First-principles data

## Hf2CO (P4/mmm)
MACE-MPA-0 (machine-learned potential) results
remark: without LO-TO splitting
highest zone-center phonon frequency: 457 cm⁻¹

## MoNi (#51), +4.5% shear, axes [001] and [100]
r2SCAN meta-GGA results
mean distance to the nearest neighbour: 2.549 Å
shortest distance from Ni to its first shell of neighbours: 2.506 Å
longest distance from Ni to its first shell of neighbours: 2.738 Å

## Ni4Zn3Al (#139), pressure: 5 GPa
r2SCAN meta-GGA results
volume: 11.3 Å³ per atom

## Ca2HfSe4 (I4/mmm)
MACE-MPA-0 (machine-learned potential) results
formation energy: -1.51 eV per atom

## 2H-CuAlO2 (P63/mmc), +2% biaxial strain in the (11-20) plane, other dimensions held
PET-OMat-S (machine-learned potential) results
energy relative to the unstrained cell: 11.65 meV/atom
mean in-plane stress, positive in tension: 8.653 GPa

## LaScGa4 (#191)
HSE12+SOC results
calculated band gap: 0.00 eV

## TbCo2B2 (#139)
HSE06 hybrid DFT results
remark: not the ground state
volume: 11.8 Å³ per atom

## Al3B2P3As2 (#160), (0001)-plane biaxial strain: +1.5%, cell clamped out of plane
HSEsol results
remark: without LO-TO splitting
highest zone-center phonon frequency: 757 cm⁻¹

## K4ZnSb2 (R-3m), +2% biaxial strain in the (10-10) plane
vdW-DF2 results
energy relative to the unstrained cell: 3.024 meV/atom
mean in-plane stress, positive in tension: 0.530 GPa

## Al3PAs2 (#44), pressure: 2 GPa
HSE06 hybrid DFT results
calculated smallest direct gap: 2.251 eV

## PdAuSn2 (#164)
r2SCAN meta-GGA results
volume: 21.3 Å³ per atom

## Ga3Al2Bi3Sb2 (#5)
r2SCAN meta-GGA results
highest zone-centre vibration of the computed cell: 296.3 cm⁻¹
energy of mixing from Ga3Al2Sb5 and Ga3Al2Bi5 in the C2 structure: 7.171 meV/atom

## Ti4ZrN4 (#87)
MACE-MPA-0 (machine-learned potential) results
lowest optical phonon at the zone centre (negative if imaginary): 149.0 cm⁻¹

## Mg2MnHgTe4 (#156), in the Mg2CdHgTe4 lattice
r2SCAN+rVV10 results
largest spin moment on one atom: 4.596 μB

## Ga2O3 (#60), (010)-plane biaxial strain: +1%, cell clamped out of plane
HSE06 hybrid DFT results
mean distance to the nearest neighbour: 1.942 Å
shortest distance from Ga to its first shell of neighbours: 1.942 Å
longest distance from Ga to its first shell of neighbours: 2.153 Å

## cubic MgO2, (001) in-plane biaxial strain of -1.5%
PBEsol+D3(BJ) results
static dielectric constant: 6.3